DFT results

| Compound | System | Theory | Remark | Specific surface energy (mean of both faces, relative to the crystal and free NH3 and H2O at 0 K) [J m-2] | Energy above the monoclinic bulk (space group P21/c), with NH₃ and H₂O referenced to the free molecules at 0 K [meV per cation] | Energy of the substituted film plus released H₂O minus that of the bare film plus consumed NH₃, per 3 O replaced by 2 N [eV] | Vacuum-level difference ΔE_vac between the two sides (absolute value) [eV] | Ionisation potential shift relative to the clean slab (measured from the bulk valence band maximum, averaged over the two faces) [eV] |
|---|---|---|---|---|---|---|---|---|
| unsupported 6-cation-layer HfO₂ (010) slab cleaved from the monoclinic P21/c phase | 1 × (2 N replacing 3 O) per surface in a 26 Å² cell | r2SCAN+rVV10 | not checked against measurements | 5.62 | 1541.8 | 6.297 | 0.00 | 0.00 |